Computed values

When N on an interstitial site at the 1/2⟨111⟩ dislocation of screw character in W [Im-3m, #229] (b = 1/2⟨111⟩, line direction ⟨111⟩, defect spacing of 8.2 Å along the line) is calculated with DFT (PBEsol) (remark: the same calculation in r2SCAN missed its lab check), the defect–dislocation interaction energy, with attraction counted as positive is 1.81 eV.
We ran r2SCAN meta-GGA on substitutional S on the C site at the Si core of the basal 90° Shockley partial dislocation in SiC [P6_3mc, #186] (4H polytype, Burgers vector 1/3⟨1-100⟩, line along ⟨11-20⟩, glide plane (0001), core structure: glide set, with the double-period reconstruction, one defect per 12.3 Å of line) (remark: this method missed its lab check in Si) and found that its defect–dislocation binding energy for q = +2, positive for attraction is 1.32 eV, its defect–dislocation binding energy for q = +1, positive for attraction is 1.35 eV and its defect–dislocation binding energy for q = 0, positive for attraction is 1.52 eV.
When interstitial Mo at the Frank partial of interstitial type in Si [Fd-3m] (Burgers vector 1/3⟨111⟩, line along ⟨110⟩, fault plane (111), core structure: 5/7 ring, with every atom fourfold, one defect per 15.4 Å of line) is calculated with r2SCAN meta-GGA (remark: this method missed its lab check), the Eb to the dislocation (Eb > 0 attractive), EF − E_VBM = 0.16 eV is 0.76 eV and the Eb to the dislocation (Eb > 0 attractive), EF − E_VBM = 0.42 eV is 0.76 eV.
When interstitial O at the 90° Shockley partial in Ge [Fd-3m] (Burgers vector 1/6⟨112⟩, line along ⟨110⟩, glide plane (111), core structure: glide set, with the double-period reconstruction, one defect per 16.1 Å of line) is calculated with r2SCAN meta-GGA (remark: this method missed its lab check in Si), the Eb to the dislocation (Eb > 0 attractive), EF − E_VBM = 0.02 eV is 0.95 eV and the Eb to the dislocation (Eb > 0 attractive), EF − E_VBM = 0.24 eV is 0.95 eV.
When interstitial O at the 1/2⟨110⟩ edge dislocation in Cu [Fm-3m] (Burgers vector 1/2⟨110⟩, line along ⟨112⟩, glide plane (111), one defect per 8.7 Å of line) is calculated with DFT (PBEsol) (remark: the same calculation in r2SCAN missed its lab check), the defect–dislocation interaction energy, with attraction counted as positive is 0.60 eV.
When tellurium on the arsenic sublattice at the Ga-core 90° Shockley partial dislocation in GaAs [F-43m, #216] (Burgers vector 1/6⟨112⟩, line along ⟨110⟩, glide plane (111), core structure: glide set, with the double-period reconstruction, one defect per 16.0 Å of line) is calculated with HSE06 on r2SCAN geometries (remark: the same calculation in r2SCAN missed its lab check in Si; includes the potential of a charged line, which depends on the cell), the defect–dislocation binding energy for q = +1, positive for attraction is 0.58 eV.
We ran DFT (PBEsol) on interstitial H at the 60° dislocation with Burgers vector b = 1/2⟨110⟩ in Ir [Fm-3m, #225] (b = 1/2⟨110⟩, ξ ∥ ⟨110⟩, (111) glide plane, defect repeated periodically every 8.1 Å along the line) (remark: the same calculation in r2SCAN missed its lab check in other metals) and found that its defect–dislocation interaction energy, with attraction counted as positive is 0.51 eV.
We ran RPBE on PBEsol geometries on sulfur replacing molybdenum at the pure edge (1/2)⟨111⟩ dislocation in Mo [Im-3m, #229] (b = 1/2⟨111⟩, ξ ∥ ⟨112⟩, (110) glide plane, defect repeated periodically every 7.7 Å along the line) (remark: the same calculation in r2SCAN missed its lab check in other metals) and found that its defect–dislocation interaction energy, with attraction counted as positive is 1.83 eV.
We ran DFT (PBEsol) on F interstitial at a prismatic ⟨a⟩ edge dislocation in Ru [P6_3/mmc, #194] (1/3⟨11-20⟩(1-100) slip system, line direction ξ = [0001], 1 defect per 8.5 Å of line length) (remark: the same calculation in r2SCAN missed its lab check in other metals) and found that its defect–dislocation interaction energy, with attraction counted as positive is 3.80 eV.
When O dopant on the C lattice site at the Shockley partial with 90° between its line and Burgers vector in C [Fd-3m, #227] (Burgers vector 1/6⟨112⟩, line along ⟨110⟩, glide plane (111), core structure: glide set, with the double-period reconstruction, one defect per 10.1 Å of line) is calculated with r2SCAN meta-GGA (remark: this method missed its lab check in Si), the defect–dislocation binding energy for q = 0, positive for attraction is 3.19 eV, the defect–dislocation binding energy for q = +1, positive for attraction is 2.37 eV and the defect–dislocation binding energy for q = -1, positive for attraction is 4.17 eV.
When substitutional Ru (Al site) at the 1/2⟨110⟩ dislocation of 60° character in Al [Fm-3m, #225] (b = 1/2⟨110⟩, ξ ∥ ⟨110⟩, (111) glide plane, defect repeated periodically every 8.5 Å along the line) is calculated with r2SCAN on PBEsol geometries (remark: this method missed its lab check), the defect–dislocation interaction energy, with attraction counted as positive is 0.21 eV.
When substitutional Zn on the Ga site at the Ga-core 90° Shockley partial in GaP [F-43m, #216] (Burgers vector 1/6⟨112⟩, line along ⟨110⟩, glide plane (111), core structure: glide set, with the double-period reconstruction, one defect per 15.4 Å of line) is calculated with r2SCAN meta-GGA (remark: this method missed its lab check in Si; only the best place tried, as it's hardly bound or is repelled; includes the potential of a charged line, which depends on the cell), the defect–dislocation binding energy at midgap EF, q = +1 at the core and q = -1 in the bulk, positive for attraction is -0.11 eV.
We ran dielectric-dependent r2SCAN hybrid on r2SCAN geometries on Mg on Al's site at the threading mixed (a+c) dislocation in AlN [P63mc] (Burgers vector 1/3⟨11-23⟩, line along [0001], glide plane (1-100), lowest core structure found, one defect per 10.0 Å of line) (remark: the same calculation in r2SCAN missed its lab check in Si; may not be converged with the cell's size) and found that its defect–dislocation binding energy for q = -1, positive for attraction is 1.33 eV.
We ran r2SCAN meta-GGA on N-site P at an a-type TED in GaN [P6_3mc, #186] (Burgers vector 1/3⟨11-20⟩, line along [0001], glide plane (1-100), core structure: 5/7 ring, one defect per 10.4 Å of line) (remark: this method missed its lab check in Si) and found that its Eb to the dislocation, attraction positive, EF − E_VBM = 51% of Eg, q = +1 at the core and 0 in the bulk is 2.85 eV, its defect–dislocation binding energy for q = +1, positive for attraction is 4.07 eV and its defect–dislocation binding energy for q = 0, positive for attraction is 2.86 eV.
We ran r2SCAN on PBEsol geometries on hafnium replacing tantalum at the pure edge (1/2)⟨111⟩ dislocation in Ta [Im-3m, #229] (b = 1/2⟨111⟩, ξ ∥ ⟨112⟩, (110) glide plane, defect repeated periodically every 8.0 Å along the line) (remark: this method missed its lab check) and found that its defect–dislocation interaction energy, with attraction counted as positive is 0.52 eV.
When palladium replacing rhodium at the pure edge (1/2)⟨110⟩ dislocation in Rh [Fm-3m, #225] (b = 1/2⟨110⟩, ξ ∥ ⟨112⟩, (111) glide plane, defect repeated periodically every 9.3 Å along the line) is calculated with RPBE on PBEsol geometries (remark: the same calculation in r2SCAN missed its lab check in other metals), the defect–dislocation interaction energy, with attraction counted as positive is 0.24 eV.